{"compound": "Hf₀.₅Zr₀.₅O₂ in the tetragonal P42/nmc structure with Ga replacing 6.25% of the cations, charge-balanced by vacancies on 1.56% of the O sites", "system": "epitaxially strained to the (001) plane of the polar phase at -3% biaxial strain, in its own lowest-energy orientation, single Hf₁₅Zr₁₅Ga₂O₆₃ SQS", "method": "DFT-r2SCAN", "remark": "not checked against measurements; the tetragonal cell has distorted in this method", "shortest pseudocubic lattice parameter [Å]": 4.887, "length of the middle pseudocubic axis [Å]": 5.106, "long-axis lattice parameter of the pseudocubic cell [Å]": 5.288}
{"compound": "Hf₀.₅Zr₀.₅O₂ in the tetragonal P42/nmc structure with Er replacing 12.5% of the cations, charge-balanced by vacancies on 3.12% of the O sites", "system": "cell and ions relaxed to zero stress, single Hf₁₄Zr₁₄Er₄O₆₂ SQS cell", "method": "DFT-PBEsol", "remark": "not checked against measurements", "shortest pseudocubic lattice parameter [Å]": 5.098, "length of the middle pseudocubic axis [Å]": 5.114, "long-axis lattice parameter of the pseudocubic cell [Å]": 5.119}
{"compound": "polar orthorhombic (Pca21) ZrO2 with Ba on 3.12% of the cation sites and compensating vacancies on 1.56% of the O sites", "system": "clamped to the polar phase's (001) plane at -3% biaxial strain, in its own lowest orientation, one quasi-random Zr31BaO63 cell", "method": "DFT-r2SCAN", "remark": "not checked against measurements", "shortest pseudocubic lattice parameter [Å]": 4.922, "length of the middle pseudocubic axis [Å]": 5.149, "long-axis lattice parameter of the pseudocubic cell [Å]": 5.361}
{"compound": "Sr:ZrO₂ in the antipolar Pbca phase, 6.25 cation% Sr, with compensating V_O on 3.12% of O sites", "system": "cell and ions relaxed to zero stress, single Zr₃₀Sr₂O₆₂ SQS cell", "method": "DFT-r2SCAN", "remark": "not checked against measurements", "shortest pseudocubic lattice parameter [Å]": 5.080, "length of the middle pseudocubic axis [Å]": 5.174, "long-axis lattice parameter of the pseudocubic cell [Å]": 5.256}
{"compound": "Mg-doped monoclinic ZrO₂ (P21/c) with Mg on 6.25% of cation sites and charge-compensating vacancies on 3.12% of O sites", "system": "epitaxially strained to the (001) plane of the polar phase at 0% biaxial strain, in its own lowest-energy orientation, single Zr₃₀Mg₂O₆₂ SQS", "method": "DFT-PBEsol", "remark": "not checked against measurements", "shortest pseudocubic lattice parameter [Å]": 5.056, "length of the middle pseudocubic axis [Å]": 5.228, "long-axis lattice parameter of the pseudocubic cell [Å]": 5.295}
{"compound": "monoclinic Hf₀.₅Zr₀.₅O₂ (P21/c) with uncompensated O vacancies on 1.56% of O sites", "system": "cell and ions relaxed to zero stress, single Hf₁₆Zr₁₆O₆₃ SQS cell", "method": "DFT-HSE06", "remark": "not checked against measurements", "shortest pseudocubic lattice parameter [Å]": 5.138, "length of the middle pseudocubic axis [Å]": 5.187, "long-axis lattice parameter of the pseudocubic cell [Å]": 5.307}
{"compound": "P21/c monoclinic phase of HfO₂ with Ce dopants occupying 3.12% of cation sites", "system": "cell and ions relaxed to zero stress, single Hf₃₁CeO₆₄ SQS cell", "method": "DFT-r2SCAN", "shortest pseudocubic lattice parameter [Å]": 5.129, "length of the middle pseudocubic axis [Å]": 5.192, "long-axis lattice parameter of the pseudocubic cell [Å]": 5.308}
{"compound": "orthorhombic antipolar HfO₂ (space group No. 61, Pbca) containing lanthanum on 6.25% and molybdenum on 3.12% of its cation sites", "system": "cell and ions relaxed to zero stress, single Hf₂₉La₂MoO₆₄ SQS cell", "method": "DFT-PBEsol", "remark": "not checked against measurements", "shortest pseudocubic lattice parameter [Å]": 5.032, "length of the middle pseudocubic axis [Å]": 5.082, "long-axis lattice parameter of the pseudocubic cell [Å]": 5.240}
{"compound": "(Ba, Mo) co-doped monoclinic ZrO₂ (P21/c) with 6.25% Ba and 6.25% Mo on the cation sites", "system": "cell and ions relaxed to zero stress, single Zr₂₈Ba₂Mo₂O₆₄ SQS cell", "method": "DFT (LDA)", "remark": "not checked against measurements", "shortest pseudocubic lattice parameter [Å]": 5.126, "length of the middle pseudocubic axis [Å]": 5.205, "long-axis lattice parameter of the pseudocubic cell [Å]": 5.299}
{"compound": "La-doped monoclinic HfO₂ (P21/c) with La on 6.25% of cation sites and charge-compensating vacancies on 1.56% of O sites", "system": "epitaxially strained to the (001) plane of the polar phase at -2% biaxial strain, in its own lowest-energy orientation, single Hf₃₀La₂O₆₃ SQS", "method": "r2SCAN+rVV10", "remark": "not checked against measurements", "shortest pseudocubic lattice parameter [Å]": 4.943, "length of the middle pseudocubic axis [Å]": 5.158, "long-axis lattice parameter of the pseudocubic cell [Å]": 5.341}
{"compound": "(Al, Ta) co-doped monoclinic HfO₂ (P21/c) with 6.25% Al and 6.25% Ta on the cation sites", "system": "cell and ions relaxed to zero stress, single Hf₂₈Al₂Ta₂O₆₄ SQS cell", "method": "DFT-PBEsol", "remark": "not checked against measurements", "shortest pseudocubic lattice parameter [Å]": 5.070, "length of the middle pseudocubic axis [Å]": 5.126, "long-axis lattice parameter of the pseudocubic cell [Å]": 5.270}
{"compound": "antipolar Pbca phase of ZrO₂ with 6.25% Si substitution on the cation sublattice", "system": "epitaxially strained to the (111) plane of the polar phase at -3% biaxial strain, in its own lowest-energy orientation, single Zr₃₀Si₂O₆₄ SQS", "method": "DFT-r2SCAN", "remark": "not checked against measurements", "shortest pseudocubic lattice parameter [Å]": 4.995, "length of the middle pseudocubic axis [Å]": 5.054, "long-axis lattice parameter of the pseudocubic cell [Å]": 5.203}
{"compound": "tetragonal (P42/nmc) Hf0.5Zr0.5O2", "system": "clamped to the polar phase's (111) plane at 0% biaxial strain, in its own lowest orientation, one quasi-random Hf16Zr16O64 cell", "method": "r2SCAN+rVV10", "remark": "not checked against measurements", "shortest pseudocubic lattice parameter [Å]": 5.062, "length of the middle pseudocubic axis [Å]": 5.063, "long-axis lattice parameter of the pseudocubic cell [Å]": 5.199}
{"compound": "Ba:HfO₂ in the antipolar Pbca phase, 3.12 cation% Ba, with compensating V_O on 1.56% of O sites", "system": "cell and ions relaxed to zero stress, single Hf₃₁BaO₆₃ SQS cell", "method": "r2SCAN+rVV10", "remark": "not checked against measurements", "shortest pseudocubic lattice parameter [Å]": 4.995, "length of the middle pseudocubic axis [Å]": 5.081, "long-axis lattice parameter of the pseudocubic cell [Å]": 5.245}
{"compound": "P21/c monoclinic phase of ZrO₂ with Ge dopants occupying 6.25% of cation sites", "system": "epitaxially strained to the (001) plane of the polar phase at -1% biaxial strain, in its own lowest-energy orientation, single Zr₃₀Ge₂O₆₄ SQS", "method": "DFT (LDA)", "remark": "not checked against measurements", "shortest pseudocubic lattice parameter [Å]": 4.948, "length of the middle pseudocubic axis [Å]": 5.176, "long-axis lattice parameter of the pseudocubic cell [Å]": 5.269}
{"compound": "HfO₂ in the tetragonal P42/nmc structure with Ga replacing 18.8% of the cations, charge-balanced by vacancies on 4.69% of the O sites", "system": "cell and ions relaxed to zero stress, single Hf₂₆Ga₆O₆₁ SQS cell", "method": "DFT-PBEsol", "remark": "not checked against measurements; the tetragonal cell is distorted, and is tetragonal only on average", "shortest pseudocubic lattice parameter [Å]": 5.031, "length of the middle pseudocubic axis [Å]": 5.061, "long-axis lattice parameter of the pseudocubic cell [Å]": 5.141}